Calculated properties

We ran ωB97M(2)//PBE0-D3(BJ) on the gas-phase reaction ZrCl3(NHMe) → ZrHCl3 + HN=CH2 (remark: not checked against measurements; the saddle lies below the separated products) and found that its ΔH^‡(298 K), single step is 185.0 kJ mol⁻¹. We ran detailed balance with unit sticking on RPBE//rev-vdW-DF2 on Ni(tmeda)Cl2 adsorbed on Ni-terminated δ-Ni2Si(100) (axes b < a < c) (tmeda: tetramethylethylenediamine) (remark: the same calculation in rev-vdW-DF2 missed its lab check on binding energies; may be bound too weakly, as this method favours another spin) and found that its log10 of the thermal desorption rate constant k_des in s⁻¹ at 200 °C is 9.1, its log10 of the thermal desorption rate constant k_des in s⁻¹ at 300 °C is 10.6 and its log10 of the thermal desorption rate constant k_des in s⁻¹ at 400 °C is 11.6. We ran r²SCAN+rVV10 on zinc blende Al0.67Sc0.33N doped with 2.08% Lu on the cation sites (stress-free, Al31Sc16LuN48 SQS supercell, one configuration) and found that its V/N_cation is 23.49 Å3. When the aqueous conversion of [Y(NO3)(H2O)7]²⁺ (capped square antiprismatic, singlet, ligand bound by 2 O) to [Y(NO3)(H2O)6]²⁺ (square antiprismatic, singlet, ligand bound by 2 O) (balanced by liquid water; ligand, in any protonation state: nitrate) is calculated with ωB97M-V/SMD//B3LYP-D4 with no outer waters (remark: not checked against measurements), the standard Gibbs energy difference (products − reactants) at 25 °C is -0.5 kJ mol⁻¹. When the Al-O pair (Al(Si)–O(N)) in β-Si3N4 (charge 0, on the N site with 3 Si at 1.73 Å, atom: Al with 3 N at 1.81 Å and 1 O at 1.89 Å, part of the defect) is calculated with PBEsol ΔSCF on r²SCAN geometries (remark: such values missed their lab check, which had only other elements), the Al 2p BE shift referenced to the aluminum-on-silicon defect with charge -1 is 1.30 eV. We ran optB88-vdW//rev-vdW-DF2 on the reaction Ru(acac)* → Ru* + acac* on Al-terminated RuAl(100) (acac: acetylacetonate) (remark: this method puts whole depositions too far uphill) and found that its reaction energy for separately adsorbed reactants and products is 0.27 eV. When the Ne + Ba system (two neutral atoms in free space) (lowest-energy electronic solution found, head-on encounter, energy as E_CM) is calculated with scalar-relativistic LDA (remark: not checked against measurements), the distance of closest approach at 1000 eV is 0.508 angstrom. We ran TASK on r²SCAN geometries on O-doped GaN (P63mc, 2.08% of N sites substituted, 9.2×10²⁰ cm⁻³) (neutral dopants in a periodic supercell, undoped r2SCAN lattice parameters, without SOC) (remark: the same calculation in HSE06 missed its lab check) and found that its Fermi level position with respect to the valence band edge (E_F − E_v) is 4.002 eV, its upward shift of the absorption onset energy is 1.181 eV, its optical m* for n-type carriers is 0.412 m_e and its Drude plasma frequency is 1.75 eV. When intermetallic HfAl [No. 63] (at stoichiometry) is calculated with RPBE + transition-state theory with r²SCAN vibrations (remark: the same calculation in r2SCAN missed its lab check on diffusion in compounds; a lower path may exist), the activation energy for net-transport (non-tracer) diffusion of whole formula units along the b axis at 300 °C is 4.65 eV, the base-10 logarithm of the formula-unit diffusion coefficient for net, non-tracer transport along [010], in cm²/s, at 100 °C is -62.4, the base-10 logarithm of the formula-unit diffusion coefficient for net, non-tracer transport along [010], in cm²/s, at 300 °C is -40.5 and the base-10 logarithm of the formula-unit diffusion coefficient for net, non-tracer transport along [010], in cm²/s, at 400 °C is -34.5. We ran ωB97M-V//ωB97X-D3(BJ) on the gas-phase dissociation InMeF2⁻ → InF2⁻ + CH3 (remark: not checked against measurements) and found that its fragmentation energy at 0 K is 0.97 eV. We ran r²SCAN+rVV10//rev-vdW-DF2 on CH3* ⟶ CH2* + H* at the Si-terminated (011) facet of PtSi (lattice constants b < a < c) (remark: not checked against measurements) and found that its reaction energy for separately adsorbed reactants and products is 0.83 eV. We ran DFT-r2SCAN on a Ga atom (bonded to 4 O; 2.70 Å from the defect) at interstitial H (charge -1; as H on metal; nearest metals Ga at 1.7 Å, In at 2.0 Å, Ga at 2.7 Å, In at 3.3 Å and In at 3.3 Å) in a-InGaO (In:Ga = 1:1) (remark: not checked against measurements; a learned potential made the glass; usually not the lowest form at this charge; without the cell's charged background, about 0.2 eV higher per unit of positive charge; with the core hole its sign may differ) and found that its Ga 1s XPS binding energy shift (initial-state approximation) referenced to the mean of all Ga sites in the defect-free film is -0.02 eV and its ΔE_B(Ga 1s, initial state) with respect to the same site in the defect-free cell is -0.14 eV.